DFT results

acid hydrolysis of the Si–Br bond in Si(SiH₃)₃–Br (a cluster model of halogen-etched silicon) by H₃O⁺ in aqueous solution, extra explicit waters: 2, etchant: 1 M, mechanism: associative / ωB97M-V/SMD//B3LYP-D4 (remark: this method missed its lab check; probably too high, as the hydronium must stay beside the bond) / ΔE_el(separated reactants → reactant complex): -21.1 kJ mol⁻¹ / relative electronic energy of TS1 (Si–O bond forming, separated reactants = 0): 12.0 kJ mol⁻¹ / electronic energy of the intermediate adduct with respect to the isolated reactants: -0.2 kJ mol⁻¹ / relative electronic energy of the product complex (separated reactants set to zero): 10.1 kJ mol⁻¹
H₃PO₄ attack on a Zr(OH)₂F-OZr(OH)₃ cluster representing ZrO₂ with Zr–O bond rupture in aqueous medium, 3 additional explicit water molecules, 1 M etchant, pathway in which the metal first binds the incoming group / ωB97M-V/SMD//B3LYP-D4 (remark: this method missed its lab check; includes the metal's uptake of water; the metal may hold too few waters; forms with a further bridge, which can be much lower, were left out) / ΔE_el(separated reactants → reactant complex): -173.9 kJ mol⁻¹ / relative electronic energy of TS1 (Zr–O bond forming, separated reactants = 0): -173.5 kJ mol⁻¹ / E_el(INT1, bond intact, new non-water group on the metal) − E_el(separated reactants): -216.5 kJ mol⁻¹ / TS2 electronic energy (H transfer, vs. free reactants): -196.3 kJ mol⁻¹ / second-intermediate electronic energy (bond not yet cleaved, incoming non-water group coordinated to the metal, zero at infinitely separated reactants): -220.5 kJ mol⁻¹ / electronic energy ΔE of the third TS (rupture of the Zr–O bond) measured from the isolated reactants: -170.1 kJ mol⁻¹